Crystal, Space group, System, Method, Remark, Defect formation energy [eV]
AlLiSe2, "Pna21, orthorhombic", "V_Al^×, 32-atom simulation cell, with respect to the elemental phases", LDA, doubtful: it includes the strain energy of another functional's geometry, 5.41